Simulation summary

Q: What does rev-vdW-DF2 give for Ti(N(CH3)2)2(C2H5)Cl adsorbed on Al-terminated γ-TiAl(110) (remark: this method missed its lab check)?
A: The formation energy referenced to solid Ti and gas-phase CH₄, NH₃, HCl and H₂ is 0.61 eV.

Task: estimate the PBEsol on r2SCAN+rVV10 geometries result for a free-standing (101) film of 8 cation layers cut from polar orthorhombic (Pca21) ZrO2 (polar axis c, with 2 × (F⁻ added on the positive face and O replaced by F on the negative face) per 37 Å² cell) (remark: not checked against measurements).
Answer: bulk energy difference ΔE, parent phase minus monoclinic (P21/c) phase 52.3 meV per cation and vacuum level offset ΔE_vac (positive polar face minus negative polar face) 1.67 eV